formula & space group & theory & theoretical minimum vertical gap between the valence and conduction bands [eV] & theoretical E$_g$^SOC [eV] & theoretical smallest direct gap including spin–orbit coupling (SOC) [eV] \\
\hline
BaSn$_4$(PO$_4$)$_6$ & R$\bar{3}$, rhombohedral & DFT-HSE06 & 5.73 & 5.73 & 5.73 \\